| crystal | space group | case | method | calculated band gap [eV] | measured |
|---|---|---|---|---|---|
| beta-InGaO3 | - | (1 0 0)-oriented surface, 19.1 Å thin film | PBE+D3(BJ) | 1.69 | bulk InGaO3 (β-Ga2O3 type, C2/m): band gap = 3.3 eV (approximate) |
| CdHg2Te3 | P3m1 | (11-20) surface, 4.6 Å film | DFT (r2SCAN) | 1.77 | - |
| tetragonal Ga2AlP3 | I-4m2 | (1 0 0)-oriented surface, 3.9 Å thin film | HSE06@PBE | 2.77 | - |
| orthorhombic CdZnO2 | Pmn2_1 | (1 0 0)-oriented surface, 10.2 Å thin film | PBE+U | 1.00 | - |